First-principles data

the gas-phase reaction InMe2(NHMe) → InHMe2 + HN=CH2 was studied in CCSD(T)//PBE0-D3(BJ) (remark: not checked against measurements), where its reaction enthalpy at 298 K equals 123.8 kJ/mol.